Task: estimate the GGA-PBEsol result for a Vac<sub>C</sub><sup>0</sup> center (next to 1 Hf, 2 Nb and 3 Ta) in HfTa<sub>2</sub>NbC<sub>4</sub> (P2/m, #10) (supercell of 32 atoms).
Answer: near-Fermi-level density of states (DOS, window half-width ≈ 0.4 eV) 0.285 states/eV per atom

Task: estimate the GGA-PBE result for Nb substituting for Hf (site 3 of 3) in Hf5Al2C3 (R-3m) (20% Nb).
Answer: near-Fermi-level density of states (DOS, window half-width ≈ 0.4 eV) 0.306 states/eV per atom

Task: estimate the rev-vdW-DF2 result for a Bi<sub>Te</sub> center in Hf<sub>2</sub>ZrSe<sub>5</sub>Te (P3m1, #156) (on 1 of 4 sublattice sites).
Answer: near-Fermi-level density of states (DOS, window half-width ≈ 0.4 eV) 0.200 states/eV per atom

Task: estimate the WC result for ordered Hf<sub>0.75</sub>Ti<sub>0.25</sub> (Imm2, #44).
Answer: near-Fermi-level density of states (DOS, window half-width ≈ 0.4 eV) 1.019 states/eV per atom

Q: What does GFN1-xTB (tight binding) give for a Cl<sub>Se</sub> center (site 2 of 7) in TiPt<sub>3</sub>SSe<sub>7</sub> (Pm, #6) (on 1 of 14 sublattice sites)?
A: The near-Fermi-level density of states (DOS, window half-width ≈ 0.4 eV) is 0.456 states/eV per atom.

Q: What does GGA-PBE give for a Hf<sub>Ta</sub><sup>0</sup> center in HfTaCr<sub>4</sub>N<sub>6</sub> (P3m1, #156) (supercell of 48 atoms) (remark: not the ground state)?
A: The near-Fermi-level density of states (DOS, window half-width ≈ 0.4 eV) is 0.530 states/eV per atom, the spin polarisation near the Fermi level is 30.10 %, the total magnetic moment per cell is 31.33 μB and the maximum spin magnetic moment on a single atom is 1.712 μB.

Q: What does DFT-LDA give for As substituting for Si (next to 4 Sn) in Sn2GeSi (P3m1) (1 in 8)?
A: The near-Fermi-level density of states (DOS, window half-width ≈ 0.4 eV) is 0.180 states/eV per atom.

Task: estimate the r2SCAN+rVV10 result for V<sub>2</sub>TaNbO<sub>8</sub> (Pm, #6).
Answer: near-Fermi-level density of states (DOS, window half-width ≈ 0.4 eV) 0.354 states/eV per atom, spin polarisation near the Fermi level 70.00 % and maximum spin magnetic moment on a single atom 1.687 μB